Simulation summary

PBE0-D3(BJ) on a saddle from the learned potential OrbMol-v2 gives the gas-phase abstraction Mo(PhEt)2 + OH → Mo(cyclo[C(CH2CH2)CHCHCHCHCH])(PhEt) + H2O (PhEt: ethylbenzene) (remark: not checked against measurements; DFT didn't confirm this saddle) a transition-state electronic energy relative to the separated reactants (doublet path) of -22.4 kJ/mol.
r²SCAN+rVV10 gives the reaction SiCl2(g) + CH3* → CH2(SiHCl2)* (insertion in a surface bond) at a surface Si atom on otherwise H-covered 4H-SiC(11-20) (a neighbouring C bears H, 1.07 nm² cell) (remark: charges from the smooth valence density) a Bader charge of the reacting C atom at the transition state of -1.03 e, a Bader charge of the reacting H atom at the transition state of -0.31 e and a Bader charge of the reacting Si atom at the transition state of 2.02 e.
r²SCAN on HSE06 geometries gives the Ca–H complex (Ca_Al–Hᵢ) in wurtzite aluminium nitride (charge -1, spin 1/2, about Cs symmetry, nucleus: N with 3 Al at 1.82 to 1.85 Å and 1 Ca at 2.21 Å, 2.13 Å from the atom with the most spin, mean of 2 alike) (remark: this charge is never the stable one) a quadrupole coupling eQVzz/h of ¹⁴N of -1.19 MHz and a net spin on the atom (in its Voronoi cell) of 0.117 electrons.
rev-vdW-DF2 predicts that the band of the antisymmetric Ru-C stretch of C bonded to O and Ru (mixed with the skeletal bend at Ru bonded to six C and O; rock of CH3 bonded to C; the lower in wavenumber of 2 such; one mode per cell) at the reacting site after the step Ru(dmbd)(CO)3 → Ru(dmbd)(CO)2* + CO (dmbd = 2,3-dimethylbutadiene) on hydroxylated α-Al2O3(0001), with 15.3 bridging OH per nm² (1.4 nm² cell) (remark: such values missed their lab check in r2SCAN+rVV10; the product may have lower forms) has a harmonic wavenumber of 450 cm-1.
HSE06 predicts that the B–Ga complex (B_Ga–Ga_As) in cubic gallium monoarsenide (charge -1, spin 1/2, about Cs symmetry, nucleus: As with 4 Ga at 2.46 Å, 8.01 Å from the atom with the most spin, mean of 2 alike) (remark: the isotropic part lacks core polarization; in a test radical the isotropic part was over 25% off the all-electron value) has a principal ⁷⁵As hyperfine value (smallest in size) of 6.43 MHz, a principal ⁷⁵As hyperfine value (middle in size) of 6.91 MHz and a principal ⁷⁵As hyperfine value (largest in size) of 30.6 MHz.
RPBE predicts that a near-interfacial Ge DB with three back bonds to Si in a stack of SiO₂ on strain-relaxed (001) Si₀.₇₅Ge₀.₂₅ (0.5 Å into the Si0.75Ge0.25 from interface 2, total charge 0, reaction: Ge• + H2O → Ge-OH + H) (remark: one path at one site in one model; the released atom ends up bonded, not free; an end point may not be fully relaxed; not checked against measurements) has an energy of the initial state relative to the neutral dangling bond alone and H2O in the gas of 0.13 eV and an energy of the transition state relative to the neutral dangling bond alone and H2O in the gas of 2.01 eV.
RPBE ΔSCF on r²SCAN+rVV10 geometries gives a C atom (in C5H4; bonded to 2 C, and to 2 Ir of the surface) of the adsorbed product of the step C5H5* → C5H4* + H* (earlier: Cp is adsorbed alone) on bare (111)-oriented iridium surface (at a coverage of 0.98/nm²) (remark: not checked against measurements; the product may have lower forms) a core-level C 1s binding-energy shift (relative to C bonded to H and 2 C in gaseous CpH, C-C 1.35 to 1.46 Å, after adding the adsorbate-free surface's work function) of -0.78 eV.
ωB97X-D3(BJ) predicts that gas-phase WOCl₄ + CH₃C(O)OH ⟶ WO(CH₃C(O)O)Cl₃ + HCl has a reaction entropy at 298 K and 1 bar of -25.8 J/(mol K) and a zero-point contribution to the reaction enthalpy of -11.9 kJ/mol.
optB88-vdW on rev-vdW-DF2 geometries predicts that an ordered monolayer of the phosphonic acid C2H7O3P (R-PO(OH)2 → RPO3H* + H*, R = ethyl, H* on a surface anion) on clean GaN(101̄0) (remark: not checked against measurements; a small difference, which magnifies errors; at one density or more, protons moved, so the layer isn't quite the equation's product) has a reaction energy per added molecule (on going from 2.43 to 3.04 per nm², negative if favourable) of -6.0 eV and a reaction energy per added molecule (on going from 3.04 to 4.06 per nm², negative if favourable) of -1.9 eV.
HSE06 ΔSCF on r²SCAN+rVV10 geometries predicts that an N atom (in C10H30N5Ta; bonded to 2 C and Ta; one of 3 alike) of reacted Ta(NMe2)5 (split into C8H24N4Ta (on Hf and O) and C2H6N (on Hf)) on bare m-HfO₂(001) surface (at a coverage of 0.95/nm²) (remark: not checked against measurements; the surface is metastable, as it has a lower form; includes a rearrangement of the slab; other products may be lower) has a core-level N 1s binding-energy shift (relative to N bonded to 2 C and Ta in gaseous Ta(NMe2)5, a mean over 5 such atoms) of 0.48 eV.
r2SCAN gives an interstitial W solute atom in hydrogenated amorphous silicon carbonitride SiCN:H (39% H) (in the 0 charge state, mean over the most stable site of each cell) (remark: not checked against measurements; the glass is a bond-switching model; the glass settled further in some cells) a solution energy (against bulk W) of 3.46 eV and a solution energy (against a free W atom) of -4.47 eV.
r²SCAN+rVV10 gives the removal of one surface atom as RuI3(g) on I adsorbed on clean Ru(0001), coverage 7.9 nm⁻² (0.76 nm² slab cell) (remark: not checked against measurements; an upper bound) a removal energy (at the easiest site found, with any ligands taken from the surface) of 5.56 eV.
PBEsol gives Sn at the coincidence interface of Rh(111) with Si-terminated 3C-SiC(111) (one solute atom per 0.75 nm², matched at 4:3 surface cells, rotated by 30°, SiC strained by 0.7% and 0.7%) (remark: the same calculation in r2SCAN missed its lab check; an idealized interface, with no sites tried inside the SiC; the conductor would break within itself first) a Rice-Wang change in the work of separation per solute atom (negative if embrittling) (solute on the Rh fracture surface) of -1.39 eV.
HSE06 ΔSCF on r²SCAN geometries gives a Zn atom (with a share of the trapped electrons; neighbours O at 1.96, 2.01 and 2.10 Å; nearest metal In at 2.75 Å; 1.94 Å from the defect) at an O vacancy with one H 4.3 Å away (charge -1; as H on metal; the missing O was bonded to 2 In and 2 Zn; the metals nearest to the vacant site are In at 1.7 Å, Zn at 1.9 Å, Zn at 2.0 Å, Zn at 2.6 Å and Zn at 3.3 Å) in amorphous oxide with a metal composition of In:Ga:Zn = 1:1:2 (remark: not checked against measurements; a learned potential made the glass; it may ionize in a larger cell; metals trap two of the electrons, and in HSE06 such forms are almost never as stable as charge +1; includes a lasting rearrangement of the glass; without the cell's charged background, about 0.2 eV higher per unit of positive charge) a core-level Zn 2p binding-energy shift (relative to its element's mean in the defect-free film) of -0.24 eV.
ωB97M-V on a saddle from the learned potential OrbMol-v2 gives the gas-phase ligand exchange Ti(N(CH3)2)2Cl2 + Zn(C2H5)2 → Ti(N(CH3)2)2(C2H5)Cl + Zn(C2H5)Cl (remark: not checked against measurements; DFT didn't confirm this saddle) a transition-state electronic energy relative to the separated reactants (singlet path) of -15.1 kJ/mol.
PBEsol predicts that a TiO₂/HfO₂ superlattice (anatase structure, (100) orientation) (2 and 2 cation planes in turn, stress-free, space group P2/c, the ideal anatase cell's axes, single domain at 0 K and fixed strain) (remark: the same calculation in r2SCAN+rVV10 missed its lab check; functionals give different space groups) has a permittivity between fields of ±1 MV/cm (normal to the layers) of 24.8, a polarization induced by 1 MV/cm (normal to the layers) of 2.10 μC/cm² and an energy density stored at 1 MV/cm (normal to the layers) of 1.05 J/cm³.
rev-vdW-DF2 gives the band of the symmetric N-H stretch of weakly hydrogen-bonded NH2 bonded to Si (2 modes per cell) at the reacting site after the step N-H* + SiPh(OMe)3 → N-SiPh(OMe)2* + MeOH on β-phase Si₃N₄ (0001) surface with areal densities of 6.0 NH₂/nm² and 6.0 NH/nm² (1.5 nm² per periodic cell) (remark: such values missed their lab check in r2SCAN+rVV10; the product may have lower forms) a harmonic wavenumber (intensity-weighted mean) of 3370 cm-1.
ωB97M-V/SMD//B3LYP-D4 with 12 explicit outer waters plus a DLPNO-CCSD(T) correction found without them gives the reaction [Au(C₂H₃O₂)(H₂O)](aq) ⇌ [Au(C₂H₃O₂)(OH)]⁻(aq) + H⁺(aq) (ligand, in any protonation state: acetate) (remark: the same calculation in ωB97M-V/SMD missed its lab check; the method's mean absolute error on like measurements is 1.9 log units) a pKa at 25 °C of 7.0.
collision-limit rate theory on PBE0-D3(BJ)//ωB97X-D3(BJ) gives the vapor-phase abstraction reaction of SiH(CH₃)₃ with bromine atoms producing SiH(CH₂)(CH₃)₂ and HBr (remark: no saddle was found, and the real rate may be far lower; a second search found a slower path, over a saddle) a log10 of an upper bound on the rate constant in cm³ molecule⁻¹ s⁻¹ (100 °C, high-pressure limit) of -14.8, a log10 of an upper bound on the rate constant in cm³ molecule⁻¹ s⁻¹ (200 °C, high-pressure limit) of -13.1, a log10 of an upper bound on the rate constant in cm³ molecule⁻¹ s⁻¹ (300 °C, high-pressure limit) of -12.1 and a log10 of an upper bound on the rate constant in cm³ molecule⁻¹ s⁻¹ (400 °C, high-pressure limit) of -11.3.
r2SCAN gives a Ga atom (bonded to 5 O; 2.45 Å from the defect) at an O vacancy holding two H (charge +2; as one H on metal and a hydroxyl; the missing O was bonded to 1 In, 1 Ga and 2 Zn; nearest metals Zn at 1.9 Å, Zn at 2.0 Å, Ga at 2.2 Å, In at 2.4 Å and Ga at 3.5 Å) in amorphous In-Ga-Zn oxide (In:Ga:Zn = 1:4:1) (remark: such values missed their lab check; a learned potential made the glass; the structure isn't a minimum in HSE06) a quadrupole coupling C_Q of ⁷¹Ga of 19.7 MHz and a field-gradient asymmetry η of 0.50.
LAK on r²SCAN geometries predicts that an O atom (bonded to 2 In and 1 Zn; to 2 In and 2 Zn without the defect; 1.82 Å from the defect) at interstitial H (charge +1; as a hydroxyl; nearest metals Zn at 2.3 Å, In at 2.5 Å, In at 2.6 Å, In at 2.8 Å and In at 2.9 Å) in a-In-Zn-O (cation ratio In:Zn = 1:2) (remark: such values missed their lab check; a learned potential made the glass) has a quadrupole coupling C_Q of ¹⁷O of 3.86 MHz.
DD-PBE0 predicts that H interstitial in an amorphous In-Hf mixed oxide (In:Hf = 5:1 by moles of metal) (155-atom model no. 5) (remark: a learned potential made the glass; the activation energy is too high, to judge by measurements on In-Ga-Zn oxides) has a long-range migration barrier from the deepest site (charge +1) of 1.19 eV.
HSE06 gives the Ge–S complex (Ge_Si–S_O) in alpha-quartz silicon(IV) oxide (charge +1, spin 1/2, about C1 symmetry, nucleus: O with 1 Si at 1.63 Å and 1 Ge at 1.72 Å, 3.0 Å from the atom with the most spin) a principal ¹⁷O hyperfine value (smallest in size) of -0.70 MHz, a principal ¹⁷O hyperfine value (middle in size) of -1.05 MHz, a principal ¹⁷O hyperfine value (largest in size) of -14.1 MHz and a core-polarization part of the isotropic ¹⁷O hyperfine coupling of 3.27 MHz.
G0W0@ωB97X-D3(BJ)//ωB97X-D3(BJ) predicts that gaseous RuCpMe(CO) (name: carbonyl(cyclopentadienyl)(methyl)ruthenium) (remark: not checked against measurements) has a binding energy of occupied level 19 (counted from the highest, with levels of like energy grouped) of 33.8 eV.
TASK on r²SCAN geometries gives Si₃Ge (space group P-4m2) in which N replaces 2.08% of the Ge atoms (2.5×10²⁰ cm⁻³) (ordered alloy, periodic neutral dopants, undoped r2SCAN lattice parameters, site sym. m, w/o SOC) (remark: not checked against measurements; another form is close in energy, and other methods may prefer it) a shift of the valence band edge on doping (aligned at the host's cores) of -0.012 eV, a spectral weight kept by the valence band edge of 95 %, a share of the valence band edge on N of 0.5 %, a spin splitting of the valence band edge (minority minus majority) of -0.009 eV, a shift of the conduction band edge on doping (aligned at the host's cores) of -0.019 eV and a spectral weight kept by the conduction band edge of 73 %.
LAK on r²SCAN geometries gives an O atom (bonded to 1 Ga and 2 Zn at 1.83 to 1.95 Å) in a-Ga-Zn-O (cation ratio Ga:Zn = 1:2) (non-defective cell, melt-quench realization 5) (remark: such values missed their lab check; a learned potential made the glass) a quadrupole coupling C_Q of ¹⁷O of 4.08 MHz.
r²SCAN on HSE06 geometries predicts that the N–N complex (N_O–N_O) in rutile tin(IV) oxide (charge 0, spin 1, about C2h symmetry, nucleus: Sn with 6 O at 2.06 to 2.07 Å, 3.79 Å from the atom with the most spin, mean of 4 alike) has a net spin on the atom (in its Voronoi cell) of 0.000 electrons.
RPBE//rev-vdW-DF2 predicts that the reaction TiCpCl3* → TiCl3* + (Cp)* on Si-terminated C54-TiSi2(111) precovered with 7.3 CH3 per nm² (slab cell with a surface area of 1.36 nm²) (remark: the surface itself rearranges; counts from the reactant's rearranged layer; the top may be too high, as its layer is in a higher form than the reactant's; may include a further rebuilding of the surface; only an estimate, as no saddle converged) has an energy of the transition state relative to the gas-phase reactant of 4.14 eV and an energy of the transition state less that on the clean surface, both relative to the gas of 2.04 eV.
RPBE//rev-vdW-DF2 gives atomic H adsorbed on Al/Sc-terminated Al3Sc(111) precovered with 2.5 Me-amd per nm² (2.03 nm² cell, Me-amd: N,N'-dimethylacetamidinate) (remark: the same calculation in rev-vdW-DF2 missed its lab check on clean surfaces) a formation energy (against H2(g)) of -0.23 eV.
r2SCAN predicts that an O atom (neighbours Ga at 1.82 Å (which has 4 O), Ga at 1.84 Å (4 O), In at 2.24 Å (6 O); 1.98 Å from the defect) at an O vacancy (charge +2; the missing O was bonded to 1 In and 2 Ga; nearest metals Ga at 2.2 Å, Ga at 2.3 Å, In at 2.5 Å, Ga at 2.8 Å and Ga at 3.6 Å) in a-In-Ga-O (cation ratio In:Ga = 1:1) (remark: not checked against measurements; a learned potential made the glass; without the cell's charged background, about 0.2 eV higher per unit of positive charge; with the core hole its sign may differ) has an initial-state O 1s binding-energy shift (relative to its element's mean in the defect-free film) of 1.15 eV and an initial-state O 1s binding-energy shift (relative to the same atom without the defect) of 0.98 eV.
LDA on r²SCAN+rVV10 geometries gives a slab model of the tetragonal ZrO₂ (101) surface (P42/nmc, free-standing, 6 cation layers) (indexed on a 3.6 × 3.6 × 5.2 Å cell, with 2 H2O taken up on each face, doped with 1 Si for Zr per 45 Å² cell, dopants in the outermost cation layer) (remark: not checked against measurements; sensitive to the arrangement of H) a change on doping in the vacuum-level step (face near the dopants minus far face) of 0.07 eV.
HSE06 on r²SCAN geometries gives a Ga atom (bonded to 4 O; 3.79 Å from the defect) at an O vacancy holding two H (charge +2; as one H on metal and a hydroxyl; the missing O was bonded to 1 Ga and 3 Zn; nearest metals Ga at 1.7 Å, Zn at 2.1 Å, Zn at 2.1 Å, Zn at 2.3 Å and Zn at 3.4 Å) in a-Ga-Zn-O (cation ratio Ga:Zn = 1:5) (remark: such values missed their lab check; a learned potential made the glass) a quadrupole coupling C_Q of ⁷¹Ga of 17.0 MHz.